Simulation summary

HSE06+D3(BJ) gives a 2D sheet of NbTe5 [Cmcm, no. 63] (1 layer thick) an average DOS within approximately ±0.2 eV of the Fermi level of 0.312 states/eV per atom.

r2SCAN gives the Ti_{Al} defect (next to 6 Al and 8 Ru) in Al3Ru2 [I4/mmm, no. 139] (1 out of 15) an average DOS within approximately ±0.4 eV of the Fermi level of 0.289 states/eV per atom.

When undoped Zn2SiO4 (willemite, R-3) is measured, the band gap is 5.4 eV. r2SCAN predicts that Mg substituting for Zn (site 3 of 3) in Zn2SiO4-V [Imma] (1 in 8) has a calculated widest gap in the density of states around E_F of 3.268 eV and a calculated E_LUMO − E_HOMO of 3.268 eV.

LDA gives SnCa2S3O [Pmc2_1, no. 26] (remark: doubtful: it includes the strain energy of another functional's geometry) an E_mix (ref. Ca2SnO4 and Ca2SnS4, both Pbam) of 180.1 meV per atom.

r2SCAN+D3(BJ)-ATM predicts that Zr substituting for Ta in Ca2Ta2O7 [C2/m] (1 in 6) has a total spin magnetic moment of the cell of 1 Bohr magnetons and a maximum site-projected spin moment of 0.400 Bohr magnetons.

PBEsol gives TiRb2Cl4Br2 (100) [I4/mmm, no. 139] (14.3 Å thick) an E_vac − E_VBM of 6.68 eV.

PET-OMat-S (machine-learned potential) predicts that WMoAgLaO8 [I-4, no. 82] has a θ_D from elastic constants of 244.0 K.

r2SCAN gives Al6RuSi2 [P-62m, no. 189] a formation energy from the elements of -0.17 eV/atom.

vdW-DF-cx gives V6MnIn [Pm-3] an average DOS within approximately ±0.4 eV of the Fermi level of 1.013 states/eV per atom.

PBEsol gives HgCd3SeTe3 (010) [Cm, no. 8] (6.8 Å thick) an E_vac − E_VBM of 5.26 eV.

BEEF-vdW gives CuPdSrGe2 (100) [I-4m2, no. 119] (4.3 Å thick) an average DOS within approximately ±0.2 eV of the Fermi level of 0.508 states/eV per atom.

PBEsol predicts that a neutral H interstitial in Zr3Ni4Ge2Si2 [C2/m] (33-atom cell, from the pure elements) (remark: doubtful: it relaxed to a cell whose proportions differ from the given one's by over 8%) has a formation energy of 0.44 eV.

DD-RSH-CAM predicts that the neutral Ru_{Li} defect (8-fold site) in RuLi4H6 [R-3c, no. 167] (supercell size: 44 atoms) (remark: doubtful) has a calculated widest gap in the density of states around E_F of 2.634 eV.

r2SCAN gives AuAg3Pd4V4 [C2, no. 5] (remark: doubtful) a net magnetization of 0.25 μB per atom.

r2SCAN gives NiPdFe3Mn [Pm, no. 6] a unit-cell parameter a of 4.617 Å, a b of 2.633 Å and a cell parameter along the c axis of 6.344 Å.

r2SCAN gives Al4GaAs3Sb2 (100) [I-4m2, no. 119] (6.2 Å thick) a CBM depth below vacuum of 4.91 eV.

PBEsol predicts that W3V (110) [Fm-3m, no. 225] (8.8 Å thick) (remark: doubtful) has an average DOS within approximately ±0.2 eV of the Fermi level of 0.710 states/eV per atom.

rVV10 predicts that the Te_{Mo} defect in molybdenum trioxide-II [P2_1/m, no. 11] (1 out of 8) has an energy of substitution of 6.11 eV.

r2SCAN+D3(BJ) predicts that the P_{Te} defect (site 2 of 3) in ordered HfS0.5Te1.5 [Pm, no. 6] (1 out of 12) has a unit-cell parameter a of 6.666 Å, a b of 3.837 Å, a cell parameter along the c axis of 6.669 Å, an average distance from the dopant site to its 3 nearest neighbors of 2.527 Å and a change in cell volume per atom of -2.515 %.

HSE06 gives the Se_{N} defect in ordered Hf0.5Ti0.5N [R-3m, no. 166] (1 out of 14) an energy of substitution of 4.33 eV.

r2SCAN predicts that the Si_{Ni} defect in L12 FeNi3 (1 out of 24) has an energy of substitution of -0.46 eV.

HSE06 gives the (0001) surface of BeO [P63/m] (8.3 Å film) an average distance from each atom to its closest neighbor of 1.552 Å, a vertical distance between the film's topmost and bottommost nuclei of 6.832 Å and a minimum distance between any two atoms of 1.504 Å.

HISS predicts that TaLaN2O (010) [Pbcm, no. 57] (8.4 Å thick) has a CBM depth below vacuum of 2.81 eV.

HSE06 gives GaRhZr (10-10) [P-62m, no. 189] (6.2 Å thick) a calculated energy gap of 0.00 eV.

LDA predicts that SnLaMg2Ge (100) [I4mm, no. 107] (11.0 Å thick) (remark: doubtful: it includes the strain energy of another functional's geometry) has a surface formation energy of 1.09 J m-2.

r2SCAN+D3(BJ) predicts that the Si_{As} defect (site 2 of 2) in In4P2AsSb [Cm, no. 8] (1 out of 4) (remark: doubtful) has an energy of substitution of 1.62 eV.

HSEsol gives the (010) surface of LaY2Ni4Zn2 [C2/m] (8.2 Å film) (remark: doubtful: it includes the strain energy of another functional's geometry) a surface formation energy of 1.49 J m-2.

HSE06 predicts that the neutral V_{Mg} defect (8-fold site) in CuAuRh2Mg4 [R-3m, no. 166] (32 atoms per supercell, pure elements as reference) (remark: doubtful: it includes the strain energy of another functional's geometry) has a formation energy of 2.28 eV.

r2SCAN predicts that the (010) surface of Ba2CaNbO6 [C2/m] (5.9 Å film) has an average distance from each atom to its closest neighbor of 2.144 Å, a vertical distance between the film's topmost and bottommost nuclei of 5.004 Å and a minimum distance between any two atoms of 1.858 Å.

HSE06 predicts that the neutral V_{Ni} defect in Al4Ni2Mn [R-3m, no. 166] (supercell size: 28 atoms) has an average DOS within approximately ±0.4 eV of the Fermi level of 0.255 states/eV per atom, a spin polarization near the Fermi level of 11.02 %, a total spin magnetic moment of the cell of 14.66 Bohr magnetons and a maximum site-projected spin moment of 3.863 Bohr magnetons.

r2SCAN gives La2TiZnBiAsO2 [I212121] a volume per atom of 20.9 Å³/atom.

r2SCAN predicts that TiSc2B6 (10-10) [P6/mmm, no. 191] (13.9 Å thick) has a vacuum work function of 3.58 eV.